DFT results

| crystal | space group | functional | E(⁴T_2) of Cr³⁺ [eV] | Cr³⁺ ⁴T1(F) band energy [eV] |
|---|---|---|---|---|
| Ga2Mo3O12 (gallium molybdate) | R-3 | NEVPT2 | 2.03 | 3.05 |